Computed values

1. platinum (Pt) (Fm-3m): r2SCAN+SOC N(E) within ~0.4 eV of EF 1.369 states/eV per atom
2. (11-20)-oriented YSc2N surface (R-3m), 9.7 Å film: HSE N(E) within ~0.2 eV of EF 0.650 states/eV per atom
3. Co2NiAgAl4 (C2/m): r²SCAN N(E) within ~0.4 eV of EF 0.452 states/eV per atom
4. Li4OBrCl (Cmcm): vdW-DF3-opt2 formation energy referenced to the I4/mmm phases of Li4OBr2 and Li4OCl2 5.715 meV/atom
5. fluorite-type PtSn2, lutetium at the tin position, 1 in 16: rev-vdW-DF2 N(E) within ~0.4 eV of EF 0.392 states/eV per atom
6. CaCu3S3 (R-3), Ba substituting for Ca, 1 in 8: r²SCAN energy of substitution 0.56 eV
7. (110)-oriented Ru4RhPt3 surface (P4mm), 7.6 Å film: GGA-PBEsol surface energy 2.92 J m⁻²
8. Al3PAsSb (C2221): HSE theoretical minimum direct band gap 1.845 eV
9. La3Pt4Ge2 (C2/m), neutral native germanium interstitial, 27-atom cell: GGA-PBEsol N(E) within ~0.4 eV of EF 0.562 states/eV per atom
10. Cs2SnCl2At2 (I4/mmm), gallium at the tin position, 1 in 5: r²SCAN energy of substitution 0.61 eV
11. AgZn4In (F-43m), gallium at the zinc position, 1 in 16: r²SCAN (remark: doubtful) energy of substitution 0.26 eV
12. Y6PSe3S2 (C2/m), (010) surface, 11.8 Å film: r²SCAN N(E) within ~0.2 eV of EF 0.410 states/eV per atom
13. La2Ru3CoGa4 (C222), iridium at the ruthenium position (site 2 of 3), 1 in 9: HSE energy of substitution -0.99 eV
14. HfZrN2O (I4mm): HSE volume per atom 17.5 A^3/atom
15. SbSeCl (R-3m): r2SCAN+D4 me* 0.26 m0
16. (110)-oriented zincblende zinc telluride surface, 12.8 Å film: r²SCAN average nearest-neighbour interatomic distance 2.611 Å, z_max − z_min of the slab's atomic positions 11.21 Å, shortest interatomic distance 2.585 Å
17. Zn6S3Se2Te (P3m1), neutral selenium vacancy (site 2 of 2), 36-atom cell, from the pure elements: r²SCAN formation energy 3.97 eV
18. Cu4ZnCdGe2Se8 (Amm2): HSE (remark: doubtful: it includes the strain energy of another functional's geometry) formation energy referenced to the Fmm2 phases of Cu2ZnGeSe4 and Cu2CdGeSe4 3.921 meV/atom
19. In2PBi (I-42d): HSE (remark: doubtful: the k-points may have missed a band edge, or a crossing of bands) theoretical energy gap between occupied and unoccupied states 0.021 eV
20. HgSnBi2 (Fm-3m), gallium at the tin position, 1 in 8: r2SCAN+SOC N(E) within ~0.4 eV of EF 0.603 states/eV per atom
21. (110)-oriented chalcopyrite copper gallium diselenide surface, 5.9 Å film: GGA-PBEsol electron affinity (EA) 4.76 eV [experiment: CuGaSe2 (I-42d): electron affinity = 4 eV]
22. Mg4LaZn (Pmma), neutral magnesium vacancy (next to 2 La, 8 Mg and 2 Zn), 24-atom cell, from the pure elements: OFR2 (remark: doubtful: it includes the strain energy of another functional's geometry) formation energy 1.27 eV
23. BiSb2Te3 (P-3m1), nitrogen at the tellurium position (next to 3 Sb), 1 in 18: vdW-DF3-opt1 theoretical energy gap between occupied and unoccupied states 0.000 eV
24. ZrTi3Ge2 (Fmm2): GGA-PBEsol N(E) within ~0.4 eV of EF 0.709 states/eV per atom, formation energy referenced to the I4/mcm phases of Zr2Ge and Ti2Ge 30.11 meV/atom